Simulation summary

When Cd2MgSe3 (P3m1) (+3% uniaxial strain along [1-100]) is calculated with PBEsol, the hole mass (harmonic mean over directions) is 0.229 m_e, the energy relative to the unstrained cell is 3.313 meV/atom and the uniaxial stress, positive in tension is 1.383 GPa.
We ran PBEsol on Rb3K3Cu2O2 (P-4m2) (remark: doubtful: the gap is so narrow that the bands may be inverted) and found that its hole mass (harmonic mean over directions) is 1.118 m_e.
When CuCNTe (R3m) is calculated with PBEsol, the hole mass (harmonic mean over directions) is 0.316 m_e, the shear modulus (Hill average) is 14.13 GPa, the Young's modulus (Hill average) is 38.16 GPa, the elastic constant C11 is 52.20 GPa and the elastic constant C12 is 27.90 GPa.
We ran PBE on Cs6ZnSnSe6 (Cm) (same cell size and shape as Cs6ZnSnS6) (remark: doubtful) and found that its hole mass (harmonic mean over directions) is 2.076 m_e.
We ran PBE on scandium niobate (P-4m2) and found that its hole mass (harmonic mean over directions) is 1.439 m_e.
We ran PBE+D3(BJ) on rock-salt RbBr (Fm-3m) (+1% biaxial strain in the (001) plane) and found that its hole mass (harmonic mean over directions) is 1.443 m_e, its energy relative to the unstrained cell is 0.999 meV/atom and its mean in-plane stress, positive in tension is 0.356 GPa.
We ran SCAN on ordered In0.2Ga0.8P (R3m) (external pressure of 0.5 GPa) and found that its hole mass (harmonic mean over directions) is 0.279 m_e.
We ran PW91 on cubic perovskite yttrium orthoaluminate and found that its hole mass (harmonic mean over directions) is 0.756 m_e.
We ran r2SCAN on ordered Ge0.5Si0.5O2 (P2_1/c) (remark: doubtful: the differences between the cells may be largely numerical noise or rounding) and found that its hole mass (harmonic mean over directions) is 1.299 m_e.
We ran LDA on SnSrHf2O6 (P4/mmm) and found that its hole mass (harmonic mean over directions) is 0.484 m_e.
We ran PBEsol+D3 on Zn4S3O (Cm) (-2.4% biaxial strain in the (010) plane) and found that its hole mass (harmonic mean over directions) is 0.406 m_e, its energy relative to the unstrained cell is 7.826 meV/atom and its mean in-plane stress, positive in tension is -2.805 GPa.
When ordered Ge1.5Si1.5N4 (Pm) (+4.5% shear, axes [100] and [010]) is calculated with LDA, the hole mass (harmonic mean over directions) is 1.211 m_e.
We ran PBE+D3 on CdSnO3 (R32) (remark: doubtful) and found that its hole mass (harmonic mean over directions) is 1.811 m_e.
When hafnium oxysulfide (P2_13) (under biaxial strain of +1.5% in the (001) plane, other dimensions fixed) is calculated with PBEsol, the hole mass (harmonic mean over directions) is 0.599 m_e, the energy relative to the unstrained cell is 6.687 meV/atom and the mean in-plane stress, positive in tension is 4.881 GPa.
We ran r2SCAN+D3(BJ) on ordered AlP0.5As0.5 (P3m1) and found that its hole mass (harmonic mean over directions) is 0.393 m_e.
When ordered TlCl0.5Br0.5 (R-3m) is calculated with PBEsol (remark: doubtful), the hole mass (harmonic mean over directions) is 0.374 m_e.
We ran PBE on ferroelectric lithium niobate (remark: doubtful) and found that its hole mass (harmonic mean over directions) is 1.909 m_e.
We ran PBE+D3(BJ) on Sn3S2Se4 (P3m1) and found that its hole mass (harmonic mean over directions) is 0.635 m_e.
We ran PBEsol on ordered Al0.5In0.5GaO3 (P-3m1) (under biaxial strain of +1% in the (0001) plane, other dimensions fixed) (remark: doubtful) and found that its hole mass (harmonic mean over directions) is 1.869 m_e.
Measurements on unstrained TiO2 (anatase, I41/amd) find a hole mass of 0.8 m_e (298 K). When α-PbO2-type titanium dioxide (under biaxial strain of -1% in the (100) plane) is calculated with GFN1-xTB (tight binding), the hole mass (harmonic mean over directions) is 1.030 m_e, the energy relative to the unstrained cell is 1.907 meV/atom and the mean in-plane stress, positive in tension is -3.314 GPa.
We ran PBE+rVV10L on ordered Al0.625In0.125Ga0.25Sb0.25As0.75 (Pm) (+2% strain applied along the [010] axis) and found that its hole mass (harmonic mean over directions) is 0.309 m_e, its energy relative to the unstrained cell is 2.730 meV/atom and its uniaxial stress, positive in tension is 1.700 GPa.
We ran GLLB-SC on ordered Mg0.625Cd0.375S (P-4) and found that its hole mass (harmonic mean over directions) is 0.693 m_e.
We ran r2SCAN on Mg3SSeTe (P3m1) and found that its hole mass (harmonic mean over directions) is 0.543 m_e.
We ran mBJ on ScInSi2O7 (C2) and found that its hole mass (harmonic mean over directions) is 2.671 m_e.